First-principles data

reaction Rh(EtCp)(CO)2* → Rh(CO)2* + (EtCp)* on Rh(111) precovered with 1.3 (EtCp) per nm², surface cell area 1.57 nm² | r2SCAN+rVV10//rev-vdW-DF2 (remark: the same calculation in rev-vdW-DF2 missed its lab check on clean surfaces' barriers; only an estimate, as no saddle converged; the slab's lower magnetic state isn't used) | activation barrier from the adsorbed reactant: 0.88 eV | energy of the transition state relative to the gas-phase reactant: -3.09 eV